1. amorphous Si-Zr-O-N (cation ratio Si:Zr = 75:25, N/(N+O) = 0.14): r2SCAN with HSE06's shift (remark: a learned potential made the glass) calculated Tauc gap 4.50 eV, refractive index n at λ = 633 nm 1.721
2. amorphous Al0.58Sr0.22Hf0.2Ox: r2SCAN with HSE06's shift (remark: a learned potential made the glass) calculated Tauc gap 5.77 eV, refractive index n at λ = 633 nm 1.767
3. amorphous Si41Se59: r2SCAN with HSE06's shift (remark: a learned potential made the glass; this method failed a lab check: Tauc gap, between like materials) calculated Tauc gap 2.42 eV
4. amorphous Zr65Ti35 oxide: r2SCAN with HSE06's shift (remark: a learned potential made the glass) calculated Tauc gap 4.28 eV, refractive index n at λ = 633 nm 2.263
5. amorphous Ge–Sb–Se (33 at.% Ge, 33 at.% Sb and 34 at.% Se): r2SCAN with HSE06's shift (remark: a learned potential made the glass; this method failed a lab check: Tauc gap, between like materials) calculated Tauc gap 0.574 eV
6. amorphous Ta0.51Hf0.49Ox: r2SCAN with HSE06's shift (remark: a learned potential made the glass) calculated Tauc gap 4.75 eV, refractive index n at λ = 633 nm 2.121
7. amorphous B-Mg-Si-O-N (cation ratio B:Mg:Si = 49:27:24, N/(N+O) = 0.2): r2SCAN with HSE06's shift (remark: a learned potential made the glass) calculated Tauc gap 5.83 eV, refractive index n at λ = 633 nm 1.600
8. amorphous Hf0.62Nb0.2Al0.18Ox: r2SCAN with HSE06's shift (remark: a learned potential made the glass) calculated Tauc gap 4.31 eV, refractive index n at λ = 633 nm 2.103
9. amorphous Zr-Hf-O (cation ratio Zr:Hf = 55:45): r2SCAN with HSE06's shift (remark: a learned potential made the glass) calculated Tauc gap 5.14 eV, refractive index n at λ = 633 nm 2.131
10. amorphous Ge–Sb–Se (10 at.% Ge, 23 at.% Sb and 67 at.% Se): r2SCAN with HSE06's shift (remark: a learned potential made the glass; this method failed a lab check: Tauc gap, between like materials) calculated Tauc gap 1.46 eV
11. amorphous In–As–Se (17 at.% In, 26 at.% As and 57 at.% Se): r2SCAN with HSE06's shift (remark: a learned potential made the glass; this method failed a lab check: Tauc gap, between like materials) calculated Tauc gap 1.44 eV
12. amorphous Si0.38Al0.33Hf0.29Ox: r2SCAN with HSE06's shift (remark: a learned potential made the glass) calculated Tauc gap 6.00 eV, refractive index n at λ = 633 nm 1.721
13. amorphous Ge–Te–Se (29 at.% Ge, 46 at.% Te and 25 at.% Se): r2SCAN with HSE06's shift (remark: a learned potential made the glass; this method failed a lab check: Tauc gap, between like materials) calculated Tauc gap 0.919 eV
14. amorphous Ti0.59La0.36Hf0.05Ox: r2SCAN with HSE06's shift (remark: a learned potential made the glass) calculated Tauc gap 4.40 eV, refractive index n at λ = 633 nm 2.214
15. amorphous Ga–Ge–Si–Se (28 at.% Ga, 8 at.% Ge, 20 at.% Si and 44 at.% Se): r2SCAN with HSE06's shift (remark: a learned potential made the glass; this method failed a lab check: Tauc gap, between like materials) calculated Tauc gap 1.42 eV
16. amorphous Sn0.51Zn0.29Zr0.11In0.09Ox: r2SCAN with HSE06's shift (remark: a learned potential made the glass) calculated Tauc gap 2.57 eV, refractive index n at λ = 633 nm 2.066
17. amorphous Ge49Se28Te23: r2SCAN with HSE06's shift (remark: a learned potential made the glass; this method failed a lab check: Tauc gap, between like materials) calculated Tauc gap 0.652 eV
18. amorphous Bi0.65Pb0.35Ox: r2SCAN with HSE06's shift (remark: a learned potential made the glass) calculated Tauc gap 2.79 eV, refractive index n at λ = 633 nm 2.373
19. amorphous Hf0.66Zr0.19La0.15Ox: r2SCAN with HSE06's shift (remark: a learned potential made the glass) calculated Tauc gap 5.44 eV, refractive index n at λ = 633 nm 2.068
20. amorphous Hf63Zr25La12 oxide: r2SCAN with HSE06's shift (remark: a learned potential made the glass) calculated Tauc gap 5.35 eV, refractive index n at λ = 633 nm 2.090
21. amorphous In8Se61S31: r2SCAN with HSE06's shift (remark: a learned potential made the glass; this method failed a lab check: Tauc gap, between like materials) calculated Tauc gap 1.52 eV
22. amorphous La0.5Hf0.28Ta0.22Ox: r2SCAN with HSE06's shift (remark: a learned potential made the glass) calculated Tauc gap 5.19 eV, refractive index n at λ = 633 nm 2.076
23. amorphous Ti0.37Ta0.33Nb0.3Ox: r2SCAN with HSE06's shift (remark: a learned potential made the glass) calculated Tauc gap 4.19 eV, refractive index n at λ = 633 nm 2.220
24. amorphous Si0.72P0.17Ti0.11Ox: r2SCAN with HSE06's shift (remark: a learned potential made the glass) calculated Tauc gap 4.73 eV, refractive index n at λ = 633 nm 1.540